First-principles data

| compound | symmetry | theory | E_f [eV per atom] | experiment |
|---|---|---|---|---|
| triclinic GeV2S7 | P-1 | r²SCAN+rVV10 | -0.73 | - |
| KTeF5 | Pbcm | r²SCAN+rVV10 | -2.61 | - |
| monoclinic CaSn2Se4F2 | C2/m | r2SCAN | -1.45 | - |
| tetragonal BaNiAlSi2 | P4/nmm | r2SCAN | -0.40 | - |
| monoclinic ZnTi2Te4 | Cm | r2SCAN | -0.68 | - |
| orthorhombic YFeScCrN4 | Cmmm | r2SCAN | -1.25 | - |
| monoclinic molybdenum(IV) oxybromide (MoOBr2) | C2/c | r²SCAN+U+rVV10 | -1.14 | - |
| tetragonal arsenic(III) oxide (As2O3) | P-421c | HSE06+D3 | -1.13 | As2O3 (phase not stated): formation enthalpy -653.6 kJ/mol, or -1.355 eV/atom (298 K) |